DFT results

Within r²SCAN, lead at the vanadium position (Pb(V)) in zircon VGdO4 (1 in 6) is found to have a net spin moment of the cell of 41 μB and a largest spin moment on one atom of 6.939 μB. Within r²SCAN+rVV10, cadmium at the molybdenum position (CdMo) in β-MoGe2 (No. 139) (1 in 9) is found to have a density of states within about 0.4 eV of the Fermi level of 0.248 states/eV per atom. Within r²SCAN, the (100) face of intermetallic Hf2Ir (No. 139) (6.5 Å film) is found to have a work function of 3.59 eV. the calcium tin sulfide CaSn2S3 (No. 139) was studied in PBEsol, where its lowest optical phonon at the zone centre (negative if imaginary) equals 53.91 cm⁻¹. Within PBEsol, a neutral Sb-on-Ga antisite in GaAl3Sb4 (I-42m) (32-atom cell, from the pure elements) (remark: doubtful) is found to have a formation energy of 1.45 eV. Within r²SCAN, the (010) surface of Hf2TiMoSi2 (P21/m) (10.5 Å film) is found to have a density of states within about 0.2 eV of the Fermi level of 0.734 states/eV per atom. Titanium at the indium position (TiIn) (next to 3 As and 1 P) in Ga2In4PAs5 (No. 5) (1 in 12) was studied in MS-B86bl, where its net spin moment of the cell equals 0.973 μB and its largest spin moment on one atom equals 0.808 μB. Tin at the aluminum position (SnAl) in intermetallic HfPdAgAl (No. 216) (1 in 8) was studied in vdW-DF2, where its density of states within about 0.4 eV of the Fermi level equals 0.378 states/eV per atom. Within HSE03, neutral antisite scandium on the yttrium sublattice (ScY) in intermetallic YScInAl (No. 99) (32-atom cell) is found to have a density of states within about 0.4 eV of the Fermi level of 0.505 states/eV per atom. Within PBEsol, the indium gallium aluminum antimonide In2GaAlSb4 (No. 115) is found to have a theoretical gap between filled and empty levels of 0.045 eV. Within HSE06, Sc2PdCu (P4/mmm) (remark: doubtful: it includes the strain energy of another functional's geometry) is found to have a formation energy of -0.66 eV per atom. Within PET-MAD-S 1.6+D3(BJ) (machine-learned potential), a nanosheet of ordered W0.5Mo0.5S2 (No. 35) (1 layer) is found to have a cleavage energy of 0.49 J/m². the magnesium cadmium mercury selenide MgCdHg2Se4 (No. 2) was studied in HSE06 (remark: doubtful: it includes the strain energy of another functional's geometry), where its energy of mixing from MgHgSe2 and CdHgSe2 in the C2/c structure equals -0.287 meV/atom. Within HSE06, cobalt at the gallium position (CoGa) in Sr3Ga3Ge2NbO14 (No. 150) (1 in 6) is found to have a theoretical widest gap near the Fermi level of 3.638 eV. Within GAM, the (11-20) face of intermetallic WMo2Ru3 (No. 187) (5.5 Å film) is found to have a work function of 4.23 eV. Within rev-vdW-DF2, a nanosheet of SnSSe (No. 186) (3 layers) is found to have a hole mass (harmonic mean over directions) of 0.391 m_e.